DFT results

DFT-PBEsol predicts that the point defect Zn<sub>Ga</sub> in RuIr<sub>6</sub>Ga (P4/mmm, no. 123) (substituted fraction x = 1/4) has a D(E) averaged from about 0.4 eV below to about 0.4 eV above E<sub>F</sub> of 0.718 states/eV per atom.
r2SCAN+SOC predicts that YAuSi (Cmc21) has a D(E) averaged from about 0.4 eV below to about 0.4 eV above E<sub>F</sub> of 0.381 states/eV per atom.
DFT-HSE06 predicts that the neutral point defect Ta<sub>W</sub> in Ta<sub>2</sub>WTiC<sub>4</sub> (Cmmm, no. 65) (supercell size: 32 atoms) has a D(E) averaged from about 0.4 eV below to about 0.4 eV above E<sub>F</sub> of 0.256 states/eV per atom.
DFT-PBEsol predicts that the neutral point defect Cu<sub>Ag</sub> in AuAgCuIn (P3m1, no. 156) (supercell size: 36 atoms) has a D(E) averaged from about 0.4 eV below to about 0.4 eV above E<sub>F</sub> of 0.287 states/eV per atom.
WC predicts that CoInAgCu<sub>2</sub> (Cmcm, no. 63) has a D(E) averaged from about 0.4 eV below to about 0.4 eV above E<sub>F</sub> of 0.692 states/eV per atom, a degree of spin polarisation around E<sub>F</sub> of -51.52 % and a max. atomic spin moment m<sub>s</sub> of 1.526 μB.
r2SCAN+rVV10 gives the point defect Sn<sub>Ge</sub> in Cu2Sb-type manganese aluminum germanide (P4/nmm, no. 129) (substituted fraction x = 1/8) a D(E) averaged from about 0.4 eV below to about 0.4 eV above E<sub>F</sub> of 0.357 states/eV per atom, a degree of spin polarisation around E<sub>F</sub> of 27.69 %, a net spin magnetisation per cell of 19.05 μB and a max. atomic spin moment m<sub>s</sub> of 2.715 μB.
DFT-PBEsol predicts that the point defect Bi<sub>Se</sub> (next to 3 Li, 2 Mn and 1 Sc) in Li<sub>2</sub>ScMnSe<sub>4</sub> (P2/m, no. 10) (substituted fraction x = 1/16) has a D(E) averaged from about 0.4 eV below to about 0.4 eV above E<sub>F</sub> of 0.241 states/eV per atom, a degree of spin polarisation around E<sub>F</sub> of 54.99 %, a net spin magnetisation per cell of 15.05 μB and a max. atomic spin moment m<sub>s</sub> of 3.967 μB.
r2SCAN+D3(BJ)+SOC gives Sn substituting for Bi in Pt2BiTe3 (P-3m1) (1 in 6) a D(E) averaged from about 0.4 eV below to about 0.4 eV above E<sub>F</sub> of 0.351 states/eV per atom.